Task: estimate the B2GP-PLYP-D3(BJ)//ωB97X-D3(BJ) result for ZnCl(O<sub>2</sub>CH) → Zn(O<sub>2</sub>CH) + Cl (gas phase) (remark: not checked against measurements).
Answer: bond dissociation energy D_0 4.32 eV